{"compound": "wurtzite MgTe", "space_group": "P63mc", "system": "-1.5% biaxial strain in the (10-10) plane", "method": "PBEsol", "hole effective mass mh* harmonically averaged over directions [m_0]": 0.442}
{"compound": "orthorhombic W₃MoSe₄Te₄", "space_group": "Pmm2, #25", "system": "+3% biaxial strain in (010), no Poisson relaxation", "method": "PBE+D3(BJ)", "hole effective mass mh* harmonically averaged over directions [m_0]": 0.988, "mean in-plane stress σ∥ (positive = tensile) [GPa]": 5.075}
{"compound": "Zr2GeSiO8", "space_group": "I-4", "method": "LDA", "remark": "doubtful", "hole effective mass mh* harmonically averaged over directions [m_0]": 1.490}
{"compound": "tetragonal lead zirconium titanium oxide (Pb₂ZrTiO₆)", "space_group": "P4/mmm, #123", "method": "LDA", "hole effective mass mh* harmonically averaged over directions [m_0]": 0.411}
{"compound": "monoclinic Ge₂SiN₄", "space_group": "Cc, #9", "method": "r2SCAN", "remark": "doubtful", "hole effective mass mh* harmonically averaged over directions [m_0]": 1.317}
{"compound": "tetragonal sodium tantalum niobium oxide (Na₂TaNbO₆)", "space_group": "P4/mmm, #123", "system": "-3% equibiaxial strain in (001)", "method": "PBE", "remark": "doubtful", "hole effective mass mh* harmonically averaged over directions [m_0]": 1.624}
{"compound": "cubic Li₃TaSe₂Te₂", "space_group": "F4̄3m, #216", "method": "r2SCAN", "remark": "doubtful", "hole effective mass mh* harmonically averaged over directions [m_0]": 1.324}
{"compound": "hexagonal sodium lithium sulfide (NaLiS₂)", "space_group": "P6₃/mmc, #194", "system": "+1.5% equibiaxial strain in (0001)", "method": "LDA", "hole effective mass mh* harmonically averaged over directions [m_0]": 0.678, "E_strained − E_unstrained [meV per atom]": 1.957, "mean in-plane stress σ∥ (positive = tensile) [GPa]": 1.202}
{"compound": "cubic KNbO₃", "method": "BLYP", "remark": "doubtful", "hole effective mass mh* harmonically averaged over directions [m_0]": 1.536}
{"compound": "HfSi3O8", "space_group": "P-4m2", "method": "rSCAN", "remark": "doubtful", "hole effective mass mh* harmonically averaged over directions [m_0]": 1.760}
{"compound": "tetragonal lead molybdenum tungsten oxide (Pb₂MoWO₈)", "space_group": "I4̄, #82", "system": "under uniaxial strain of -3% in the [110] direction, other dimensions fixed", "method": "PBE", "remark": "doubtful", "hole effective mass mh* harmonically averaged over directions [m_0]": 1.322}
{"compound": "cubic RbPbI₃", "space_group": "Pm3̄m, #221", "method": "r2SCAN", "hole effective mass mh* harmonically averaged over directions [m_0]": 0.152}
{"compound": "trigonal scandium gallium aluminum nitride (ScGaAlN₃)", "space_group": "P3m1, #156", "method": "GLLB-SC", "hole effective mass mh* harmonically averaged over directions [m_0]": 0.780}
{"compound": "tetragonal tin oxide (SnO₂)", "space_group": "I4/m, #87", "system": "+0.8% [001] uniaxial strain", "method": "vdW-DF-cx", "remark": "doubtful", "hole effective mass mh* harmonically averaged over directions [m_0]": 7.418}
{"compound": "aluminum selenide (AlSe)", "system": "two-dimensional (2D) nanosheet, uniaxial strain εxx = +0.75%, x ∥ shortest lattice vector", "method": "GLLB-SC", "hole effective mass mh* harmonically averaged over directions [m_0]": 0.788}
{"compound": "orthorhombic barium lead titanium oxide (BaPbTi₂O₆)", "space_group": "Pmm2, #25", "system": "lattice fixed to that of BaPbZr₂O₆", "method": "PBEsol", "remark": "doubtful", "hole effective mass mh* harmonically averaged over directions [m_0]": 1.251}
{"compound": "monoclinic titanium vanadium oxide (TiVO₄)", "space_group": "P2₁/m, #11", "system": "-1.5% equibiaxial strain in (100)", "method": "PBE", "remark": "doubtful: the gap is so narrow that the bands may be inverted", "hole effective mass mh* harmonically averaged over directions [m_0]": 6.748}
{"compound": "trigonal scandium copper gallium oxide (ScCu₂GaO₄)", "space_group": "P3̄m1, #164", "method": "SCAN", "remark": "doubtful", "hole effective mass mh* harmonically averaged over directions [m_0]": 1.403}
{"compound": "cubic K2SiF6", "space_group": "Fm-3m", "system": "-1.6% uniaxial strain along [001]", "method": "BLYP", "remark": "doubtful", "hole effective mass mh* harmonically averaged over directions [m_0]": 5.023}
{"compound": "monoclinic W₂Mo₂S₃Se₅", "space_group": "Cm, #8", "system": "+2% biaxial strain in (100), no Poisson relaxation", "method": "GFN1-xTB (tight binding)", "hole effective mass mh* harmonically averaged over directions [m_0]": 1.305}
{"compound": "tetragonal strontium calcium hafnium oxide (Sr₂CaHf₂O₇)", "space_group": "I4mm, #107", "method": "vdW-DF-cx", "hole effective mass mh* harmonically averaged over directions [m_0]": 1.367}
{"compound": "BaSrZr2O6", "space_group": "Amm2", "system": "+1.2% biaxial strain in the (001) plane", "method": "PBEsol", "remark": "doubtful", "hole effective mass mh* harmonically averaged over directions [m_0]": 1.322}
{"compound": "Mo2Se3Te", "system": "sheet", "method": "PBEsol", "hole effective mass mh* harmonically averaged over directions [m_0]": 0.664}
{"compound": "tetragonal intermetallic RuIn₃", "space_group": "P4₂/mnm, #136", "system": "under uniaxial strain of +3% in the [001] direction, other dimensions fixed", "method": "r2SCAN", "hole effective mass mh* harmonically averaged over directions [m_0]": 0.312, "E_strained − E_unstrained [meV per atom]": 7.224, "uniaxial stress (tension positive) [GPa]": 3.450}